DFT results

pair of neutral Mg and W atoms in vacuum, lowest electronic state found, head-on collision, by centre-of-mass energy by scalar-relativistic Hartree-Fock (remark: not checked against measurements) => distance of closest approach (at 300 eV) 0.766 Å, distance of closest approach (at 1000 eV) 0.541 Å, distance of closest approach (at 3000 eV) 0.3734 Å
rock-salt LaSb [Fm-3m], r2SCAN structure by r2SCAN + Boltzmann transport with a constant mean free path (remark: not checked against measurements; without dispersion, so weakly bound layers or chains may lie too far apart; its Fermi surface is small, so slight doping could change this greatly) => transverse orbital magnetoresistance Δρ/ρ (averaged over three axes, with field times mean free path at 100 T nm) 8.2 %, transverse orbital magnetoresistance Δρ/ρ (averaged over three axes, with field times mean free path at 1000 T nm) 270 %, longitudinal orbital magnetoresistance Δρ/ρ (averaged over three axes, with field times mean free path at 100 T nm) 0.81 %, longitudinal orbital magnetoresistance Δρ/ρ (averaged over three axes, with field times mean free path at 1000 T nm) 3.4 %
HCl* dissociation into Cl* and H* on N-covered Rh(111) (6.0 N atoms nm⁻²), 1.01 nm² cell by harmonic transition-state theory on RPBE//rev-vdW-DF2 (remark: the layer rearranges into a lower form than its reference; the layer has a lower arrangement that the search missed) => log10 of the backward rate constant in s⁻¹ (300 °C, per site at unit coverages) 9.2
SnF4(001), top Sn atom (originally bonded to 6 F) carrying 1 hfac (the surface has 1 F fewer), 1.65 nm² cell by r2SCAN+rVV10 => Bader charge of the Sn atom 2.82 e, total Bader charge of the ligands -0.57 e, outward displacement of the Sn atom 0.22 Å, length of the Sn atom's shortest bond to the surface 2.07 Å, number of the Sn atom's remaining bonds to the surface 4
vacuum-separated Hf$_{0.5}$Zr$_{0.5}$O$_2$ (110) slab containing 8 cation layers and constructed from the monoclinic structure (space group P21/c), Hf and Zr in alternate planes, with 1 × (O replaced by NH) on each face per 38 Å² cell by r2SCAN+rVV10 (remark: not checked against measurements; sensitive to the arrangement of H) => change from the bulk in the spacing between cation layers 7 and 8 (counted from the face with the higher vacuum level) -14.8 %
H interstitial in amorphous Ga-Zn-O (Ga:Zn = 5:1), 174-atom sample no. 4 by HISS (remark: a learned potential made the glass; not checked against measurements) => transition level below conduction band (+1/-1, between each charge's most stable site, counting only the hydride at -1) -0.02 eV, transition level below conduction band (+1/-1, between each charge's most stable site) -0.02 eV
rhodium-doped penta-PdSe$_2$ monolayer, rhodium on the palladium site, free-standing by r2SCAN+rVV10 + SOC (remark: such values missed their lab check) => transition level above valence band (0/-1) 1.06 eV, transition level below conduction band (0/-1) 0.55 eV, transition level relative to the vacuum level (0/-1) -4.55 eV
4H-SiC [P63mc], interstitial Ta, net spin 0 μB at charge +3 and 1 μB at charge +2 by HISS => mass-weighted displacement ΔQ between the charge states (+3/+2) 2.00 amu^½ Å, largest displacement of an atom between the charge states (+3/+2) 0.13 Å
gas-phase dissociation SiH(NHMe) → Si(NHMe) + H by PBE0-D3(BJ)//ωB97X-D3(BJ) (remark: not checked against measurements) => bond dissociation energy at 0 K 3.05 eV
gas-phase dissociative ionization e⁻ + MoCpMe(CO) → MoCpMe⁺ + CO + 2 e⁻ by r2SCAN-D4//ωB97X-D3(BJ) (remark: not checked against measurements; a ground state's spin is unsure) => thermochemical threshold energy at 0 K 8.00 eV
V_O–H complex near the a-HfO$_2$/a-InGaZn$_4$O$_7$ interface, 0.6 Å into the amorphous InGaZn4O7 from interface 1 by HISS (remark: one site in one model; shallow levels aren't counted; the passivant doesn't stay bonded at the defect; a nearby site is lower; a lower state of another sort isn't counted; includes a wider rearrangement of the stack; its depth differs with its charge) => stable charge across the gap of amorphous InGaZn4O7 3 e
tellurium adatom on a free-standing trigonal-prismatic (2H) MoS$_2$ monolayer by hybrid DFT (HSE06) (remark: a charge is only barely stable) => most stable charge with Fermi level in mid gap 0.00 e, highest stable charge 1 e, lowest stable charge 0.00 e
water-solvated [Ce(H$_2$O)$_9$]⁴⁺ cation, tricapped trigonal prismatic, singlet by ωB97M-V/SMD//B3LYP-D4 with no outer waters => intrinsic atomic orbital charge on Ce 1.57 e, mean intrinsic atomic orbital charge per water ligand 0.27 e, intrinsic atomic orbital charge on the most positive H 0.445 e
[Zr(C$_5$H$_7$O$_2$)(OH)$_3$(H$_2$O)](aq), distorted octahedral, singlet, ligand bound by 2 carbonyl O; ligand, in any protonation state: acetylacetonate by B3LYP-D4/C-PCM with no outer waters => O-H bond length of the most positive H 0.971 Å, zero-point energy 448.3 kJ/mol, coordination number of Zr 6
amorphous Al$_2$O$_3$ with 7.2×10¹⁴ OH/cm², reaction O-H* + Si3H8 → O-SiH(SiH3)2* + H2, 1.11 nm² cell by optB88-vdW//r2SCAN+rVV10 (remark: r2SCAN+rVV10 missed its lab check on barriers; a higher saddle may lie on the way; one patch of a glass that a learned potential made; other bonds change too; the slab has a lower form) => transition-state energy (relative to the separated reactants) 0.12 eV
gaseous Si(OH)(OtBu), name: (tert-butoxo)(hydroxo)silicon by r2SCAN-D4//ωB97X-D3(BJ) (remark: not checked against measurements) => vertical ionization energy 8.73 eV, adiabatic ionization energy 8.08 eV